Simulation summary

We ran r²SCAN on rhombohedral La₂Rh₂Zn₁₅ [No. 166] and found that its Im ε_inter at ħω = 3 eV is 10 and its Im ε_inter at ħω = 5 eV is 7.5.
When cubic Y₂AuIn [No. 225] is calculated with r²SCAN, the Im ε_inter at ħω = 0.5 eV is 65, the Im ε_inter at ħω = 0.75 eV is 21, the Im ε_inter at ħω = 1 eV is 15, the Im ε_inter at ħω = 1.25 eV is 18, the Im ε_inter at ħω = 1.5 eV is 15 and the Im ε_inter at ħω = 2 eV is 14.
We ran r²SCAN on orthorhombic AgZn₁₄Al [No. 38] and found that its Im ε_inter at ħω = 0.5 eV is 59, its Im ε_inter at ħω = 0.75 eV is 18, its Im ε_inter at ħω = 1 eV is 19, its Im ε_inter at ħω = 1.25 eV is 31, its Im ε_inter at ħω = 1.5 eV is 56 and its Im ε_inter at ħω = 2 eV is 46.
When YScZn17 [R3m] is calculated with r²SCAN, the Im ε_inter at ħω = 0.5 eV is 100, the Im ε_inter at ħω = 0.75 eV is 70, the Im ε_inter at ħω = 1 eV is 40, the Im ε_inter at ħω = 1.25 eV is 28, the Im ε_inter at ħω = 1.5 eV is 28 and the Im ε_inter at ħω = 2 eV is 27.
When orthorhombic BaCu₂GaAl₂ [No. 63] is calculated with r²SCAN, the Im ε_inter at ħω = 0.5 eV is 34, the Im ε_inter at ħω = 0.75 eV is 20, the Im ε_inter at ħω = 1 eV is 24, the Im ε_inter at ħω = 1.25 eV is 35, the Im ε_inter at ħω = 1.5 eV is 36 and the Im ε_inter at ħω = 2 eV is 28.
When monoclinic Y₈PtGa₂ [No. 12] is calculated with r²SCAN, the Im ε_inter at ħω = 0.5 eV is 63, the Im ε_inter at ħω = 0.75 eV is 41, the Im ε_inter at ħω = 1 eV is 33, the Im ε_inter at ħω = 1.25 eV is 28, the Im ε_inter at ħω = 1.5 eV is 25 and the Im ε_inter at ħω = 2 eV is 18.
We ran r²SCAN on BaAg6Sn4 [P-6m2] and found that its Im ε_inter at ħω = 3 eV is 11 and its Im ε_inter at ħω = 5 eV is 4.4.
When monoclinic W₂Ni₆Ru [No. 12] is calculated with r²SCAN, the Im ε_inter at ħω = 3 eV is 25 and the Im ε_inter at ħω = 5 eV is 8.7.
We ran r²SCAN on hexagonal SrCu₆Sb₄ [No. 174] and found that its Im ε_inter at ħω = 0.5 eV is 131, its Im ε_inter at ħω = 0.75 eV is 73, its Im ε_inter at ħω = 1 eV is 40, its Im ε_inter at ħω = 1.25 eV is 27, its Im ε_inter at ħω = 1.5 eV is 22 and its Im ε_inter at ħω = 2 eV is 19.
When tetragonal MgFePt₆ [No. 123] is calculated with r²SCAN, the Im ε_inter at ħω = 0.5 eV is 40, the Im ε_inter at ħω = 0.75 eV is 49, the Im ε_inter at ħω = 1 eV is 54, the Im ε_inter at ħω = 1.25 eV is 43, the Im ε_inter at ħω = 1.5 eV is 47 and the Im ε_inter at ħω = 2 eV is 29.
When Sr4AuN2 [Cmcm] is calculated with r2SCAN+rVV10, the Im ε_inter at ħω = 0.5 eV is 6.7, the Im ε_inter at ħω = 0.75 eV is 2.9, the Im ε_inter at ħω = 1 eV is 2.6, the Im ε_inter at ħω = 1.25 eV is 3.5, the Im ε_inter at ħω = 1.5 eV is 7.9 and the Im ε_inter at ħω = 2 eV is 9.9.
When orthorhombic Sc₃Ir₄Si₄ [No. 71] is calculated with r²SCAN, the Im ε_inter at ħω = 0.5 eV is 34, the Im ε_inter at ħω = 0.75 eV is 31, the Im ε_inter at ħω = 1 eV is 27, the Im ε_inter at ħω = 1.25 eV is 24, the Im ε_inter at ħω = 1.5 eV is 21 and the Im ε_inter at ħω = 2 eV is 17.
When monoclinic Y₃Te₄ [No. 12] is calculated with r2SCAN+rVV10, the Im ε_inter at ħω = 3 eV is 7.9 and the Im ε_inter at ħω = 5 eV is 8.6.
We ran r²SCAN on tetragonal ZrZnGe [No. 139] and found that its Im ε_inter at ħω = 3 eV is 17 and its Im ε_inter at ħω = 5 eV is 14.
We ran r²SCAN on tetragonal ThPt₂Si₂ [No. 129] and found that its Im ε_inter at ħω = 0.5 eV is 39, its Im ε_inter at ħω = 0.75 eV is 27, its Im ε_inter at ħω = 1 eV is 20, its Im ε_inter at ħω = 1.25 eV is 15, its Im ε_inter at ħω = 1.5 eV is 15 and its Im ε_inter at ħω = 2 eV is 18.
When NaCl-type HoSe is calculated with r²SCAN, the Im ε_inter at ħω = 0.5 eV is 4.7, the Im ε_inter at ħω = 0.75 eV is 2.4, the Im ε_inter at ħω = 1 eV is 2.2, the Im ε_inter at ħω = 1.25 eV is 2.0, the Im ε_inter at ħω = 1.5 eV is 1.8 and the Im ε_inter at ħω = 2 eV is 1.5.
We ran r²SCAN on orthorhombic Nb₁₂Al₃Sn [No. 47] and found that its Im ε_inter at ħω = 3 eV is 22 and its Im ε_inter at ħω = 5 eV is 11.
We ran r²SCAN on tetragonal LaY₂MgCo [No. 123] and found that its Im ε_inter at ħω = 0.5 eV is 69, its Im ε_inter at ħω = 0.75 eV is 56, its Im ε_inter at ħω = 1 eV is 36, its Im ε_inter at ħω = 1.25 eV is 23, its Im ε_inter at ħω = 1.5 eV is 22 and its Im ε_inter at ħω = 2 eV is 14.
We ran r²SCAN on ZrZn5 [Cmmm] and found that its Im ε_inter at ħω = 0.5 eV is 36, its Im ε_inter at ħω = 0.75 eV is 29, its Im ε_inter at ħω = 1 eV is 29, its Im ε_inter at ħω = 1.25 eV is 27, its Im ε_inter at ħω = 1.5 eV is 24 and its Im ε_inter at ħω = 2 eV is 17.
We ran r²SCAN on Pd4Pt2Cu3 [C2/m] and found that its Im ε_inter at ħω = 0.5 eV is 98, its Im ε_inter at ħω = 0.75 eV is 61, its Im ε_inter at ħω = 1 eV is 42, its Im ε_inter at ħω = 1.25 eV is 35, its Im ε_inter at ħω = 1.5 eV is 28 and its Im ε_inter at ħω = 2 eV is 19.
When rhombohedral ScZr₂Ir₄Zn [No. 166] is calculated with r²SCAN, the Im ε_inter at ħω = 3 eV is 14 and the Im ε_inter at ħω = 5 eV is 16.
When rhombohedral Al₈C₃N₄ [No. 166] is calculated with r²SCAN, the Im ε_inter at ħω = 3 eV is 0.42 and the Im ε_inter at ħω = 5 eV is 2.9.
We ran r²SCAN on rhombohedral Sc₄ZnGa₃ [No. 166] and found that its Im ε_inter at ħω = 0.5 eV is 3.9, its Im ε_inter at ħω = 0.75 eV is 8.8, its Im ε_inter at ħω = 1 eV is 13, its Im ε_inter at ħω = 1.25 eV is 28, its Im ε_inter at ħω = 1.5 eV is 37 and its Im ε_inter at ħω = 2 eV is 27.
We ran r²SCAN on orthorhombic CaRuAl₄ [No. 51] and found that its Im ε_inter at ħω = 3 eV is 16 and its Im ε_inter at ħω = 5 eV is 9.1.